Calculated properties

| compound | space group | case | theory | remark | result |
|---|---|---|---|---|---|
| bixbyite diindium trioxide | - | Co_In center, on the In site with 6 O neighbours at a mean 2.18 Å, net spin 1 μB at charge +1 and 2 μB at charge 0, in a metastable form at charge 0 | r2SCAN | a lower electronic state was found | mass-weighted atomic displacement between the relaxed +1 and 0 charge states 2.14 amu^½ Å; maximum atomic displacement between charge states +1 and 0 0.24 Å |
| monoclinic ZrO2 | P21/c | C on O's site, on the O site with 4 Zr neighbours at a mean 2.21 Å, net spin 0 μB at charge 0 and 1 μB at charge -1, in a metastable form at charge 0 | r2SCAN | one charge is never the lowest (negative U) | mass-weighted atomic displacement between the relaxed 0 and -1 charge states 5.80 amu^½ Å; maximum atomic displacement between charge states 0 and -1 0.88 Å |
| As vacancy near the interface of pseudomorphic In0.5Ga0.5P on GaAs(001) | - | 7.7 Å into the GaAs from interface 1, at a site bonded to 4 Ga | HSE06 | one site in one model; one charge is only metastable; this method missed its lab check | ΔQ between the relaxed geometries of charge states +3 and +1 14.6 amu^½ Å |
| interstitial H near the polar-face SiO2/4H-SiC interfaces, model 3 | - | 0.1 Å into the amorphous SiO2 from interface 2, the C face, (000-1), of 4H-SiC against SiO2, bonded to 1 C at charge +1, bonded to 1 Si at charge -1 | HSE06 | one site in one model; a metastable level; its depth differs with its charge; this method missed its lab check; includes rebonding | ΔQ between the relaxed geometries of charge states 0 and -1 9.9 amu^½ Å |